Simulation summary

| Crystal | System | Functional | Remark | Isotropic part of the ¹¹⁵In hyperfine tensor [MHz] | Smallest-magnitude eigenvalue of the In-115 hyperfine matrix [MHz] | Intermediate-magnitude principal value of the ¹¹⁵In hyperfine tensor [MHz] | A_max(¹¹⁵In) (hyperfine principal value of largest magnitude) [MHz] |
|---|---|---|---|---|---|---|---|
| a-InGaZnO (In:Ga:Zn = 3:1:1) | In atom (neighbours O at 2.05, 2.21 and 2.24 Å; H at 1.85 Å; nearest metal Ga at 3.03 Å; 1.69 Å from the defect) at an O vacancy with one H 2.2 Å away (charge 0; as H on metal; the missing O was bonded to 2 In and 1 Ga; the metals nearest to the vacant site are In at 1.7 Å, Ga at 1.9 Å, In at 2.9 Å, Zn at 3.2 Å and In at 3.4 Å) | r²SCAN | not checked against measurements; a learned potential made the glass; it may ionize in a larger cell; this method's Ga and In couplings were 30 to 70% too small in two measured radicals; the isotropic part lacks core polarization; this form is never the stable one in HSE06 | 1090 | 1037 | 1047 | 1185 |
| amorphous InGaO_x (In/Ga = 1/2) | In atom (neighbours O at 2.10, 2.10, 2.20, 2.21, 2.26 and 2.34 Å; nearest metal Ga at 3.08 Å; 4.64 Å from the defect) at an O vacancy holding one H (charge 0; as H on metal; the missing O was bonded to 1 In and 2 Ga; nearest metals Ga at 1.7 Å, In at 2.1 Å, Ga at 2.4 Å, In at 3.0 Å and Ga at 3.6 Å) | LAK on r2SCAN geometries | not checked against measurements; a learned potential made the glass; it may ionize in a larger cell; the isotropic part lacks core polarization; this form is never the stable one in HSE06 | 77.0 | 74.0 | 75.0 | 82.0 |